Calculated properties

1. α-quartz silicon dioxide (P3_221), Cu interstitial paired with a Ge atom occupying a Si lattice site, charge 0, spin 1/2, about C1 symmetry, nucleus: O with 2 Si at 1.65 to 1.66 Å and 1 Cu at 1.98 Å, 1.98 Å from the atom with the most spin: HSE06 hybrid DFT (remark: this charge is never the stable one) principal ¹⁷O hyperfine value (smallest in size) -17.1 MHz, principal ¹⁷O hyperfine value (middle in size) -17.2 MHz, principal ¹⁷O hyperfine value (largest in size) -26.2 MHz, core-polarization part of the isotropic ¹⁷O hyperfine coupling 1.75 MHz
2. thermal ALD of HfSi on Si-terminated HfSi(210) (axes b < c < a) from Hf(N(CH3)2)4, then SiHCl3, then H2, doses: 10 Pa for 2 s then 100 Pa for 10 s then 100 Pa for 10 s, with 5 s purges: a mean-field microkinetic model on optB88-vdW//rev-vdW-DF2 (worse than guessing on published processes) (remark: this model missed its lab check; growth from the precursor alone may be false; the model has no sink for the precursor's carbon, so any that stays limits growth; some by-products' volatility is assumed; saturation is unsure, as dense layers rebuild the surface; self-limited growth, off the film's composition) net Hf growth per cycle (400 °C) 5.8 atoms/nm², net Si growth per cycle (400 °C) 2.9 atoms/nm²
3. baddeleyite-type hafnium dioxide, Lu atom occupying a Hf lattice site paired with a La atom occupying a Hf lattice site, charge -1, spin 1/2, about C1 symmetry, nucleus: Lu with 7 O at 2.13 to 2.47 Å, part of the defect, 2.14 Å from the atom with the most spin: HSE06 hybrid DFT (remark: this charge is never the stable one) net spin on the atom (in its Voronoi cell) -0.005 electrons, net s spin on the atom (in its PAW sphere) -0.002 electrons, net p spin on the atom (in its PAW sphere) -0.001 electrons, net d spin on the atom (in its PAW sphere) -0.009 electrons, net f spin on the atom (in its PAW sphere) 0.005 electrons
4. La/W co-substituted Pca2₁ Hf0.5Zr0.5O2 (La on 6.25% of cation sites, W on 3.12% of cation sites), stress-free, single Zr15Hf14La2WO64 special quasirandom structure, collective polarization reversal through the nonpolar tetragonal intermediate: DFT (PBEsol) (remark: not checked against measurements) switching barrier 35.3 meV per formula unit, energy of the reversed state relative to the start, with the dopants left in place -8.9 meV per formula unit, spontaneous polarization (half the charge switched along c) 51.3 μC/cm²
5. zinc blende ZnS with Ca on 16.7% of the cation sites, stress-free, one quasi-random Zn40Ca8S48 cell: r2SCAN+rVV10 mean Bader charge of Zn 0.96 e, mean Bader charge of Ca 1.51 e, mean Bader charge of S -1.05 e
6. bare amorphous Al2O3, etch step ClF3(g) → ClF2 (on 1 Al and 1 O) + F (on 1 Al) (ClF3 breaking its Cl-F bond), 1.11 nm² cell: r2SCAN+rVV10 (remark: a lower product lies off this path; one patch of a glass that a learned potential made) zero-point correction to the reaction energy (from the separated reactants to the product) 0.04 eV
7. the reaction CHCF2* → CCF2* + H* on Ir(100): RPBE//rev-vdW-DF2 (remark: the saddle has no imaginary mode on a rigid slab) activation barrier from the adsorbed reactant 0.69 eV
8. CH3CH2OH(a) → CH2CH2OH(a) + H(a) on the Ru(0001) surface with a preadsorbed fluorine density of 11.8 atoms/nm², simulation cell of 1.02 nm² in the surface plane: harmonic transition-state theory on optB88-vdW//rev-vdW-DF2 (remark: the same calculation in rev-vdW-DF2 missed its lab check on clean surfaces' barriers; the barrier may be too high, as the path starts above the reactants' lowest state) log10 of the forward rate constant in s⁻¹ (200 °C) -6.6, log10 of the forward rate constant in s⁻¹ (300 °C) -3.4, log10 of the forward rate constant in s⁻¹ (400 °C) -1.2, log10 of the backward rate constant in s⁻¹ (300 °C, per site at unit coverages) 11.1
9. rutile stannic oxide, In atom occupying a Sn lattice site paired with an Al atom occupying a Sn lattice site, charge -1, spin 1/2, about Cs symmetry, nucleus: O with 1 Al at 1.95 Å and 2 Sn at 2.05 to 2.06 Å, 2.68 Å from the atom with the most spin, mean of 2 alike: DD-PBE0 on HSE06 geometries isotropic ¹⁷O hyperfine coupling a -3.85 MHz, axial ¹⁷O hyperfine coupling b (A∥ = a + 2b) -5.07 MHz, quadrupole coupling eQVzz/h of ¹⁷O 5.63 MHz, net spin on the atom (in its Voronoi cell) 0.026 electrons
10. amorphous In-Ga-Zn oxide (In:Ga:Zn = 1:4:1), O atom (bonded to 3 Ga; 2.43 Å from the defect) at interstitial H (charge -1; as H on metal; nearest metals Ga at 1.7 Å, Ga at 1.8 Å, Ga at 2.7 Å, Ga at 2.9 Å and Zn at 3.2 Å): HSE06 on r2SCAN geometries (remark: such values missed their lab check; a learned potential made the glass; usually not the lowest form at this charge) quadrupole coupling C_Q of ¹⁷O 5.81 MHz
11. zinc-blende indium(III) phosphide, Si atom occupying an In lattice site paired with an O atom occupying a P lattice site, charge +2, Cs symmetry, local vibrational mode: the 6th highest of 7 found about its light atoms, in a phonon gap: r2SCAN meta-GGA (remark: its lab check passed, but had no case like this; the defect has a further local mode, which wasn't calculated) harmonic wavenumber 252 cm-1, harmonic wavenumber (¹⁸O in place of ¹⁶O at the defect's O) 249 cm-1, harmonic wavenumber (³⁰Si in place of ²⁸Si at the defect's Si) 252 cm-1
12. monoclinic zirconium oxide, Ti atom occupying a Zr lattice site paired with a F atom occupying an O lattice site, most favourable atomic arrangement for each defect charge: HSE06 hybrid DFT (remark: not checked against measurements) relaxation volume (charge +1, Fermi level at the valence band top) -5.0 Å³, relaxation volume (charge +1, Fermi level at the conduction band bottom) -5.6 Å³, slope of the formation energy with tensile biaxial strain in the (001) plane (charge +1, Fermi level at the valence band top) 126 meV/%, slope of the formation energy with tensile strain under uniaxial stress along [100] (charge +1, Fermi level at the valence band top) 52 meV/%
13. the gas-phase abstraction MoBr4 + SiCl3 → MoBr3 + SiBrCl3: PW6B95-D3(BJ)//ωB97X-D3(BJ) (remark: the same calculation in ωB97M-V missed its lab check on activation energies) activation enthalpy at 298 K (from separated reactants, quartet path) -28.4 kJ/mol
14. InGaZnO4 (P2/m), Li on Zn's site next to Sn on Ga's site, Ga and Zn ordered in rows, charge +1, spin 1/2, about C1 symmetry, nucleus: Sn with 5 O at 1.96 to 2.08 Å, part of the defect, 4.14 Å from the atom with the most spin: PBEsol on HSE06 geometries (remark: the isotropic part lacks core polarization) isotropic ¹¹⁹Sn hyperfine coupling a 10.2 MHz, axial ¹¹⁹Sn hyperfine coupling b (A∥ = a + 2b) -0.24 MHz
15. Zr substituting for Ta in amorphous TaB2, averaged over the different sites: r2SCAN meta-GGA (remark: not checked against measurements; a learned potential made the glass; sites were chosen for an easy hop of the host's atom) binding energy to a neighbouring Ta vacancy (positive if they attract) 0.21 eV, barrier to hop into a neighbouring Ta vacancy 1.75 eV, activation energy of the vacancy hop relative to Ta's own (barrier difference less binding) -0.35 eV
16. N-vacancy defect near the interface of pseudomorphically strained Al0.25Ga0.75N on GaN(0001), 0.9 Å into the GaN from interface 2, the N face, (000-1), of GaN against Al0.25Ga0.75N, total charge +1, reaction: the N vacancy + H2 → 2 H on its cations: HSE06 + transition-state theory with a kT/h prefactor (remark: one path at one site in one model; the H2 is bound to the site; not checked against measurements) log10 of the zero-point-corrected reverse rate per second (at 125 °C) -9.7, log10 of the zero-point-corrected reverse rate per second (at 400 °C) -0.2
17. HfSiO4 (I41/amd), N on O's site next to a vacancy of O, in its lowest form at each charge: DD-r2SCAN (remark: not checked against measurements) lowest principal value of the elastic dipole (positive if it expands the crystal) (charge +1, Fermi level at the valence band top) -2.1 eV, middle principal value of the elastic dipole (positive if it expands the crystal) (charge +1, Fermi level at the valence band top) 1.3 eV, highest principal value of the elastic dipole (positive if it expands the crystal) (charge +1, Fermi level at the valence band top) 11.9 eV
18. aqueous oxidation of the Si-H bond of SiH-H on an edge of a ten-atom cage cut from silicon and capped with H, as on a (100) face (a cluster model of silicon) by ClO⁻, multistep oxidation in 1 M etchant with 3 extra explicit solvent waters: LC-ωPBE-D3(BJ)/SMD//B3LYP-D4 (remark: this method missed its lab check) Gibbs energy of the reactant complex relative to the separated reactants (25 °C) 40.8 kJ/mol, Gibbs energy of the intermediate relative to the separated reactants (adduct, 25 °C) 53.4 kJ/mol, Gibbs energy of the second transition state relative to the separated reactants (H-O forms, Si-H breaks and O-Cl breaks, 25 °C) 123.7 kJ/mol, Gibbs energy of the product complex relative to the separated reactants (25 °C) -362.9 kJ/mol
19. fluorinated rutile GeO2(110) (5.6 nm⁻² terminal F, 5.6 nm⁻² bridging F), etch step *GeF + HCl(g) → *GeF-Cl + H (on 1 O) (HCl splitting its H-Cl bond), periodic slab with a lateral area of 1.07 nm²: RPBE//r2SCAN+rVV10 (remark: not checked against measurements; other bonds change too; sensitive to the slab's thickness) reaction energy (from the separated reactants to the product) 1.53 eV
20. C dangling bond (backed by three Si, a C adatom over a second-layer C) with added SH near the interface of SiO2 on the polar faces of 4H-SiC, 0.4 Å into a-SiO2 from interface 1, SiO2/4H-SiC(0001) (Si face): HSE06 hybrid DFT (remark: one site in one model; the site was built around H, so may be tight; a lower structure may be missing; the passivant also bonds to other atoms; the defect moves or rebonds away from this site; not checked against measurements) passivation reaction energy (negative if exothermic) exchanging atoms with orthorhombic S8 and H2 molecules (Fermi level at mid-gap of 4H-SiC) -0.52 eV, passivation reaction energy (negative if exothermic) from H2S, releasing 1/2 H2 (Fermi level at mid-gap of 4H-SiC) -0.09 eV
21. clean Mo(110), band of the W-F stretch of F bonded to Mo and W (2 modes per cell) at the reacting site after the step WF6 → WF5* + F*, lateral cell size 1.1 nm²: DFT (PBEsol) (remark: the product may have lower forms) mean length of the stretching bonds 1.981 Å
22. wurtzite gallium(III) nitride, Cd atom occupying a Ga lattice site paired with an As atom occupying a N lattice site, charge 0, spin 1/2, about Cs symmetry, nucleus: Ga with 3 N at 1.92 to 1.94 Å and 1 As at 2.27 Å, 2.27 Å from the atom with the most spin, mean of 2 alike: r2SCAN on HSE06 geometries (remark: the isotropic part lacks core polarization; in a test radical the isotropic part was over 25% off the all-electron value) isotropic ⁶⁹Ga hyperfine coupling a -45.5 MHz, axial ⁶⁹Ga hyperfine coupling b (A∥ = a + 2b) 1.83 MHz
23. Si3N4/Al0.25Ga0.75N structure with polar interfaces, N atom (bonded to 3 Si at 1.65 to 2.01 Å; 1.6 Å from the defect's centre; 3.7 Å into the amorphous Si3N4 from the interface at the N face (000-1) of Al0.25Ga0.75N) at an N vacancy (charge +1; 2.3 Å into the amorphous Si3N4 from the interface at the N face (000-1) of Al0.25Ga0.75N) in a stack: HSE06 ΔSCF (remark: atoms' shifts narrowly missed their lab check; one small model of the interface; includes a wider rearrangement of the stack; a bond of the stack has broken; a lower structure may be missing) core-level N 1s binding-energy shift (relative to the same atom without the defect) 0.30 eV
24. homogeneous gas-phase reaction of the Sc(N(CH3)2)3 precursor with SiH4 (silylated product Sc(N(CH3)2)2(SiH3), byproduct HN(CH3)2): ωB97X-D3(BJ) reaction entropy at 298 K and 1 bar 43.9 J/(mol K), zero-point contribution to the reaction enthalpy 9.6 kJ/mol
25. bilayer of MoSiGeN4 (N-Ge-N-Mo-N-Si-N from the bottom) on MoSi2N4 midway between AbBcBbA BcCaCcB and AbBcBbA CaAbAaC stacking, atomic planes listed from the bottom, A/B/C for anions, layers strained to share one in-plane unit cell: HSE06-D3(BJ) on r2SCAN+rVV10 geometries (remark: not checked against measurements; sensitive to the layer spacing, which this method didn't relax) energy relative to AbBcBbA BcCaCcB stacking 22.58 meV per unit cell
26. non-crystalline Ga-Zn oxide of metal composition Ga:Zn = 5:1, mean spectrum of 8 random O atoms, no defects, quench #8, broadening = 1 eV, energy calibrated to expt. ZnO peak: r2SCAN with half a core hole (remark: not checked against measurements; a learned potential made the glass) peak cross-section of the O K-edge absorption (the only peak) 1.07 Mb
27. non-crystalline In-Ga oxide of metal composition In:Ga = 1:2, O atom (neighbours Ga at 1.77 Å (which has 4 O), In at 2.13 Å (4 O), In at 2.14 Å (6 O); 2.95 Å from the defect) at an O vacancy (charge 0; the missing O was bonded to 3 Ga; nearest metals Ga at 1.5 Å, In at 2.2 Å, Ga at 2.8 Å, Ga at 2.9 Å and Ga at 3.4 Å), spectral broadening 1 eV, measured ZnO peak used as the energy calibration standard: r2SCAN with a full core hole (remark: such values missed their lab check; a learned potential made the glass) onset of the O K-edge absorption (where the cross-section reaches 0.25 Mb) 531.94 eV, centroid of the O K-edge absorption (over 528 to 548 eV) 538.70 eV, peak energy of the O K-edge absorption (1st of 2 peaks) 533.8 eV, peak energy of the O K-edge absorption (2nd of 2 peaks) 537.9 eV
28. amorphous In-Ga-Zn-O (In:Ga:Zn = 5:1:3), O atom (bonded to 4 In; 3.23 Å from the defect) at interstitial H (charge +1; as a hydroxyl; nearest metals In at 2.5 Å, Ga at 2.5 Å, Zn at 2.9 Å, In at 2.9 Å and In at 3.1 Å): r2SCAN meta-GGA (remark: such values missed their lab check; a learned potential made the glass; includes a lasting rearrangement of the glass) quadrupole coupling C_Q of ¹⁷O 2.95 MHz, field-gradient asymmetry η 0.63
29. reaction cyclo[CCHCHCHCH]* → CHCHCHCHC* on Si/Ti-terminated C54-TiSi2(131) (axes a < b < c): rev-vdW-DF2 (remark: not checked against measurements) reaction energy (each species adsorbed separately) 0.48 eV
30. cubic strontium titanium oxide, Ir atom occupying a Ti lattice site, at the chemical-potential limit giving the lowest formation energy, Δμ(Ir) = -0.79 eV, Δμ(Ti) = -8.76 eV (elemental references): r2SCAN with HSE06 band edges (remark: not checked against measurements) formation energy with Fermi level at valence band top (charge +2) -3.40 eV, formation energy with Fermi level at valence band top (charge +1) -1.78 eV, formation energy with Fermi level at valence band top (charge 0) 0.01 eV, formation energy with Fermi level at valence band top (charge -1) 1.90 eV, formation energy with Fermi level in mid gap -0.11 eV
31. CaF2 (calcium fluoride) (Fm-3m), O atom occupying a F lattice site paired with an O atom occupying a F lattice site, most favourable atomic arrangement for each defect charge: HSE06 hybrid DFT (remark: not checked against measurements) lowest principal value of the elastic dipole (positive if it expands the crystal) (charge 0) -4.4 eV, middle principal value of the elastic dipole (positive if it expands the crystal) (charge 0) 2.9 eV, highest principal value of the elastic dipole (positive if it expands the crystal) (charge 0) 7.3 eV
32. ZrSi2 (zirconium disilicide) (Cmcm), Sb hopping between interstitial positions, c < a < b setting: r2SCAN meta-GGA Bader charge of Sb (at the transition state) -0.31 e, magnetic moment of Sb (at the transition state) 0 μB, relaxation volume (at the transition state) 27.8 Å³, shortest Sb-Zr distance (at the transition state) 2.71 Å, shortest Sb-Si distance (at the transition state) 2.83 Å